the reaction cyclo[CCHCHCHCH]* → cyclo[CCCHCHCH]* + H* on Mo(110) by harmonic transition-state theory on r2SCAN+rVV10//rev-vdW-DF2 (remark: the same calculation in rev-vdW-DF2 missed its lab check on barriers) → log10 kf(200 °C) in s⁻¹ 8.2, log10 kf(300 °C) in s⁻¹ 9.1, log10 kf(400 °C) in s⁻¹ 9.8, base-10 logarithm of the per-site reverse rate constant in s⁻¹ at 300 °C and unit coverages 3.0
a-InGaZnO (In:Ga:Zn = 3:1:2), Ga atom (with a share of the trapped electrons; neighbours O at 1.82, 1.94 and 1.96 Å; nearest metal Zn at 2.42 Å; 1.76 Å from the defect) at an O vacancy (charge 0; the missing O was bonded to 1 In, 1 Ga and 2 Zn; nearest metals Ga at 1.8 Å, Zn at 1.9 Å, Zn at 2.4 Å, In at 2.5 Å and In at 3.4 Å) by r2SCAN meta-GGA (remark: not checked against measurements; a learned potential made the glass; with the core hole its sign may differ) → ΔEB(Ga 1s, initial state) with respect to the pristine-film Ga average 0.09 eV, Ga 1s binding energy shift in the initial-state approximation, relative to the same atom without the defect -0.17 eV
polar o-Hf0.5Zr0.5O2 co-doped on the cation sublattice with La (3.12%) and Ta (3.12%), no applied stress, one SQS realization with cell contents Hf15Zr15LaTaO64 by DFT-LDA (remark: not checked against measurements) → direction-averaged optical permittivity 5.35
gas-phase reaction of RhCl(PF3) with N2H4 giving the oxidative-addition product Rh(NH2)2Cl(PF3) by ωB97X-D3(BJ) (remark: the path may end in a higher isomer of the product) → nitrogen–nitrogen distance for the ruptured bond in the reaction product 3.60 Å, product Mayer bond order (MBO) for the broken N–N bond 0.20, Rh-N distance in the product (new bond) 1.86 Å, Mayer bond order between the newly bonded Rh and N atoms in the product 1.18, Hirshfeld charge at the Rh center of the product 0.36 e
cyclo[CCH(O)CH2CH2CHCHCH2CH2]* → cyclo[CCH(O)CH2CH2CCHCH2CH2]* + H* on Ir(111) by rev-vdW-DF2 (remark: not checked against measurements) → energy of reaction with all species adsorbed separately -0.54 eV
gas-phase reaction [LuMe3]2 → 2 LuMe3 by a collision-limit estimate on PBE0-D3(BJ) (remark: not checked against measurements) → maximum possible log10 k∞ at 200 °C, k∞ in s⁻¹ -5.2, maximum possible log10 k∞ at 300 °C, k∞ in s⁻¹ -1.0, maximum possible log10 k∞ at 400 °C, k∞ in s⁻¹ 2.0
reaction Co(tmeda)Cl* + Al(CH3)2Cl2* → Co(tmeda)(CH3)Cl* + Al(CH3)Cl2* on Al/Co-terminated CoAl(110), tmeda: tetramethylethylenediamine by harmonic transition-state theory on RPBE//rev-vdW-DF2 (remark: the barrier may be far too high, as the path may not begin at the reactant's lowest pose; only an estimate, as no saddle converged) → base-10 logarithm of the per-site reverse rate constant in s⁻¹ at 300 °C and unit coverages -5.0
gas-phase DI channel e⁻ + SbO2Cl → 2e⁻ + SbOCl⁺ + O by PBE0-D3(BJ)//ωB97X-D3(BJ) (remark: not checked against measurements) → Eth (thermochemical, 0 K) 11.92 eV
reaction Ta(N(CH3)2)5(NH2)* → Ta(N(CH3)2)5* + NH2* on N-terminated ε-TaN(10-11) by r2SCAN+rVV10//rev-vdW-DF2 (remark: this method puts whole depositions too far uphill) → energy of reaction with all species adsorbed separately -1.35 eV
free pair of neutral titanium and nickel atoms, ΔE = E_pair − ΣE_atom, lowest electronic state identified by scalar-relativistic PBE0 (remark: not checked against measurements) → V(r = 0.2 Å) 11320.7 eV, V(r = 0.25 Å) 6883.0 eV, V(r = 0.3 Å) 4411.0 eV, V(r = 0.35 Å) 2980.8 eV, V(r = 0.4 Å) 2109.2 eV, V(r = 0.45 Å) 1534.2 eV
one Mo atom on free-standing graphene with a single C vacancy under 4% biaxial tensile strain, as adsorbed, periodic sheet model with 71 atoms by r2SCAN+rVV10 → φ on the metal-atom side 4.06 eV
Cd:HfO2 in the non-polar Pbcn phase, with Cd on 6.25% of cation sites and compensating V_O on 3.12% of O sites, no applied stress, one SQS realization with cell contents Hf30Cd2O62 by HSE06 on r2SCAN+rVV10 geometries (remark: not checked against measurements) → top of the occupied states relative to that of the polar Pca2_1 phase, anion-aligned -0.14 eV, CBM position referenced to the CBM of the polar Pca21 phase, using anion alignment -0.27 eV
Sc3Cu4Si4 [Immm], r2SCAN structure, axes a < b < c by LAK + Boltzmann transport with a constant mean free path (remark: the same calculation in r2SCAN missed its lab check; so anisotropic that a polycrystal's value can lie far from the mean) → Hall carrier concentration nH at 295 K (from the magnitude of the mean RH) 0.827 ×10²² cm⁻³, Hall mobility at 295 K normalized to a 1 nm mean free path 2.67 cm²/Vs
amorphous InGaZnO4 of low density (5.24 g/cm³), Ga atom (neighbours O at 1.81, 1.91 and 1.92 Å; nearest metal Zn at 2.75 Å; 1.82 Å from the defect) with the most spin in its sphere at an O vacancy (charge +1; the missing O was bonded to 2 Ga and 1 Zn; nearest metals Ga at 1.8 Å, Ga at 1.8 Å, Zn at 2.1 Å, Zn at 2.9 Å and Zn at 3.6 Å) by HSE06 on r2SCAN geometries (remark: a learned potential made the glass; the structure isn't a minimum in HSE06; this form is never the stable one in HSE06) → spin-up minus spin-down s-electron count in the atomic PAW sphere 0.136 electrons, p contribution to the atom's net spin in its projector augmented-wave (PAW) sphere 0.127 electrons, d component of the site-projected spin magnetisation (PAW sphere) 0.006 electrons
[Cu(C2H3O2)(H2O)5]⁺(aq), octahedral, doublet, ligand bound by 1 carboxyl O; ligand, in any protonation state: acetate by B3LYP-D4/C-PCM with no outer waters → bond distance d(O–H) for the H with the most positive atomic charge 0.972 Å, ZPE correction 450.9 kJ/mol, CN of Cu 6
NbSi2 [P6222], randomly placed Si vacancies, 12.2 per 100 lattice sites, or 18% of the Si sites by DFT (PBEsol) (remark: many defects may have changed form on relaxing; not fully relaxed) → atomic RMSD from ideal lattice sites 0.32 Å, largest principal strain against the perfect crystal at equal volume (in any cell, uncertain by up to 2 points) 2.1 %
a-InZnO (In:Zn = 1:2), nearest metal to an H on metal at interstitial H (charge -1) by LAK ΔSCF on r2SCAN geometries (remark: not checked against measurements; a learned potential made the glass; without the cell's charged background, about 0.2 eV higher per unit of positive charge; some sites may ionize in a larger cell; some sites aren't minima in HSE06; some sites include a lasting rearrangement of the glass; most sites probably have a lower form) → average Zn 2p chemical shift at 7 zinc sites from the mean zinc binding energy in the defect-free film 0.03 eV, ΔEB(Zn 2p) relative to the Zn average in the defect-free film (minimum of 7 Zn sites) -0.43 eV, Zn 2p core-level shift (CLS) from the mean Zn 2p BE of the defect-free film, maximum across the 7 sites that are Zn 0.27 eV
gaseous Ru(mmp)2, mmp: 1-methoxy-2-methyl-2-propoxo by ωB97M(2)//PBE0-D3(BJ) → open-shell broken-symmetry singlet energy relative to the triplet 6.2 kJ/mol
wurtzite AlN with Li on 4.17% of the cation sites and Ti on 8.33% of the cation sites, stress-free, one quasi-random Al42Ti4Li2N48 cell by DFT (PBEsol) → longitudinal acoustic velocity along c (open circuit) 9.99 km s⁻¹
AlN(0001) slab in which three of every four top aluminum atoms carry NH2 and the fourth carries NH3, HfCl4 adsorbed, simulation cell cross-section 1.00 nm² by transition-state theory on HSE06-D3(BJ)//r2SCAN+rVV10 (remark: not checked against measurements; the polar slab has an unscreened field) → molecular desorption activation energy from the local Arrhenius slope at 250 °C 1.85 eV, log10 of the rate coefficient for molecular desorption in s⁻¹ at 150 °C -3.2, log10 of the rate coefficient for molecular desorption in s⁻¹ at 250 °C 1.0, log10 of the rate coefficient for molecular desorption in s⁻¹ at 350 °C 3.9, log10 of the rate coefficient for molecular desorption in s⁻¹ at 450 °C 5.9
an antiparallel bilayer of H-MoTe2 in AbA AcA stacking, sites lettered from the bottom, anions in capitals by DFT-LDA (remark: not checked against measurements) → total energy referenced to the AbA BaB-stacked structure 105.84 meV per unit cell, perpendicular distance between facing atomic planes of neighbouring layers 4.150 Å
freestanding (201)-oriented antipolar Pbca Hf0.5Zr0.5O2 thin film with a thickness of 8 cation layers, Miller indices referred to a 10.0 × 5.2 × 5.1 Å cell, alternating Hf and Zr planes, clean surface by one-shot HSE06 on r2SCAN+rVV10 orbitals and geometries (remark: not checked against measurements; the k-mesh can miss a band edge) → depth of the bulk conduction band minimum below the mean vacuum level of the two faces 1.54 eV
3C-SiC [F-43m], Bi on C's site, charge +1, no free-carrier scattering, 1e20 defects/cm³ by r2SCAN + T-matrix and Boltzmann transport (remark: this method missed its lab check on dopants that give free carriers; the defect's scattering is probably a little low) → average phonon-defect relaxation rate 1/τ at 2 THz, force-constant change only 0.092 ns⁻¹, average phonon-defect relaxation rate 1/τ at 3 THz, force-constant change only 0.53 ns⁻¹, average phonon-defect relaxation rate 1/τ at 4 THz, force-constant change only 2.1 ns⁻¹, average phonon-defect relaxation rate 1/τ at 6 THz, force-constant change only 21 ns⁻¹, average phonon-defect relaxation rate 1/τ at 8 THz, force-constant change only 200 ns⁻¹, average phonon-defect relaxation rate 1/τ at 12 THz, force-constant change only 100 ns⁻¹
Al3Sc [Pm-3m], Mn dopant on an Al site by DFT (PBEsol) → local magnetic moment of the Mn defect atom, positive when parallel to the cell's total moment 2.86 μ_B
rutile TiO2 with 2 Y for Ti and 2 F for O in 8 formula units, lowest arrangement found, stress-free, space group P1 by r2SCAN+rVV10 (remark: not checked against measurements; the rutile cell is partly reconstructed) → average Ti bond length 1.918 Å, shortest Ti bond length 1.752 Å, effective number of neighbours coordinating titanium 5.1, maximum deviation of titanium from its ideal crystallographic position 0.51 Å, average Y bond length 2.244 Å, shortest Y bond length 2.150 Å
splitting of SiH3OH* into SiH3* and OH* on the tetragonal WSi2(112) surface with silicon as the outermost layer by RPBE//rev-vdW-DF2 (remark: not checked against measurements) → energy of reaction with all species adsorbed separately -1.19 eV
gas-phase ion-pair formation e⁻ + BCl2(NHtBu) → BCl2⁻ + NHtBu⁺ (rearranged) + e⁻ by B2GP-PLYP-D3(BJ)//ωB97X-D3(BJ) (remark: not checked against measurements) → Eth (thermochemical, 0 K) 9.23 eV
gaseous Co(acac)3, name: tris(acetylacetonato)cobalt by ωB97X-D3(BJ) → Hirshfeld partial charge on cobalt 0.32 e, Hirshfeld charge on each acetylacetonato ligand -0.11 e
gas-phase reaction AlMe2(NEt2) → AlMe(NEt2) + Me by r2SCAN-D4//PBE0-D3(BJ) (remark: not checked against measurements) → ΔH_diss(298 K) of the bond 322.1 kJ/mol
clean Si(001)-2×1 with rebonded SB steps, reaction SbH3(g) → SbH2* + H* (dissociative adsorption) at two neighbouring rebonded atoms at a step's foot (bare Si and bare Si), 4.73 nm² cell by r2SCAN+rVV10 (remark: this method missed its lab check on barriers; no saddle was found; the steps were kept buckled, though a level form with spins is lower in some methods) → activation barrier from the start of the path 0.00 eV
Al2O3, O primary knock-on atom (PKA), corundum-type, single 42.8 eV recoil event in a cell of 190 atoms at 0 K, primary knock-on atom bonded to 4 Al, launched ~3° off [11-20] and 24° off the vector to a bonded neighbour, aimed to miss the O atom 4.8 Å ahead by 0.2 Å by r2SCAN molecular dynamics → distance between the recoiling atom and its original site 2.51 fs into the recoil 0.56 Å, distance between the recoiling atom and its original site 4.18 fs into the recoil 0.89 Å, distance between the recoiling atom and its original site 5.55 fs into the recoil 1.09 Å, distance between the recoiling atom and its original site 8.64 fs into the recoil 1.43 Å, distance between the recoiling atom and its original site 12.67 fs into the recoil 1.86 Å, distance between the recoiling atom and its original site 18.28 fs into the recoil 2.41 Å
m-HfO2, Ta dopant on a Hf site, spin-polarized, total moment 1 μB at charge state 0 and 2 μB at charge state -1 by HISS (remark: the host also self-traps holes; such values missed their lab check) → Eem for hole capture at q = -1 (vertical, if radiative) 4.91 eV